Simulation summary

monoclinic CuMnGaS₃ (Cm) / r²SCAN / energy of formation -0.82 eV per atom
orthorhombic Sr₂PtAgSn₂ (Pmc2₁) / r²SCAN / energy of formation -0.72 eV per atom
kesterite Ag₂ZnGeS₄ / r²SCAN / energy of formation -0.49 eV per atom [experiment: Ag2ZnGeS4 (phase not stated): formation enthalpy = -448.9 kJ/mol (298.15 K, from equilibrium with GeS, Ge and ZnS, extrapolated from about 500 K, EMF of galvanic cells)]
orthorhombic potassium chlorite (Cmcm) / r²SCAN / energy of formation -0.77 eV per atom
orthorhombic GdPdZn (Pnma) / r²SCAN / energy of formation -0.72 eV per atom
cubic Cu₇Si (Fm3̄m) / r²SCAN / energy of formation -0.04 eV per atom
wurtzite cadmium sulphide / r2SCAN+rVV10 / energy of formation -0.79 eV per atom [experiment: formation enthalpy = -144 kJ/mol (298 K)]
orthorhombic WIr₂ (Pnma) / r²SCAN / energy of formation -0.37 eV per atom
tetragonal PbVO₃ / r²SCAN / energy of formation -2.13 eV per atom
triclinic Ag₂I₃Br (P1̄) / rev-vdW-DF2 / energy of formation -0.15 eV per atom
L12 Ni3Pt (Pm-3m) / r²SCAN / energy of formation -0.09 eV per atom
hexagonal Zr₃Ti₂Si₃ (P6₃/mcm) / r²SCAN / energy of formation -0.89 eV per atom
tetragonal MnFe₃ (P4/mmm) / r²SCAN / energy of formation 0.08 eV per atom
rhombohedral Ca₄CdS₅ (R3m) / HSE / energy of formation -1.77 eV per atom
hexagonal NaBaBi (P6̄2m) / r²SCAN / energy of formation -0.98 eV per atom
Zr2TcAl3 (P63/mmc) / r²SCAN / energy of formation -0.61 eV per atom